First-principles data

GaN(1-100)–SiO2 interface structure, N vacancy (charge +1; 4.4 Å into the GaN from the interface; nearest its centre are Ga at 1.9 Å, Ga at 2.0 Å and Ga at 2.0 Å) in a stack by PBEsol on HSE06 geometries (remark: atoms' shifts narrowly missed their lab check; one small model of the interface) → defect-induced Ga 2p BE shift in the initial-state approximation (one atom, 1.9 Å from the defect center) 0.97 eV, change in Ga 2p binding energy on introducing the defect (initial-state model, 3-atom average at 2.0 Å from the defect centre) 1.00 eV, change in N 1s binding energy on introducing the defect (initial-state model, 3-atom average at 3.1 Å from the defect centre) 0.56 eV, defect-induced N 1s core-level binding energy shift (initial-state approximation, mean of 7 atoms at 3.2 Å from the defect centre, lower-valued of 2 groups there) 0.54 eV, mean defect-induced chemical shift of the nitrogen 1s binding energy (initial state, 2 atoms, higher-valued of 2 environments at 3.2 Å from the defect centre) 0.57 eV, defect-induced Ga 2p BE shift in the initial-state approximation (one atom, 3.2 Å from the defect center) 0.39 eV